First-principles data

We ran r2SCAN on a neutral oxygen monovacancy (V_O) (6-fold site) in barium lead titanium oxide (Ba2PbTiO6) (P4mm, tetragonal) (40-atom supercell, referenced to the pure elements) and found that its formation energy is 2.36 eV.
When a neutral selenium monovacancy (V_Se) in pyrite-type osmium diselenide (24-atom supercell, Os-rich conditions) is calculated with PET-OMAD-S (machine-learned potential), the formation energy is 3.88 eV.
When a neutral oxygen monovacancy (V_O) (site 8 of 8) in ordered Hf0.25Ti0.75O2 (Pm, monoclinic) (24-atom supercell, referenced to the pure elements) is calculated with SevenNet-l3i5 (machine-learned potential), the formation energy is 6.14 eV.
We ran PBEsol on neutral hydrogen at an interstitial site (H_i) in face-centered cubic hafnium (27-atom supercell, referenced to the pure elements) and found that its formation energy is -0.73 eV.
When a neutral P vacancy in rock-salt ScP (Fm-3m) (32-atom cell, Sc-rich) is calculated with PET-OMat-S (machine-learned potential), the formation energy is -0.34 eV.
We ran PBEsol on a neutral calcium monovacancy (V_Ca) (next to 12 Al and 4 Cu) in Ca2CuAl7 intermetallic (P4mm, tetragonal) (40-atom supercell, referenced to the pure elements) and found that its formation energy is 3.10 eV.
We ran PBE on neutral aluminum on the indium site (Al_In) in indium aluminum oxide (InAlO3) (C2/m, monoclinic) (30-atom supercell, referenced to the pure elements) and found that its formation energy is -3.04 eV.
When neutral oxygen at an interstitial site (O_i) in ordered Mg3Sb0.5As1.5 (Cm, monoclinic) (30-atom supercell, referenced to the pure elements) is calculated with PBE, the formation energy is -3.16 eV.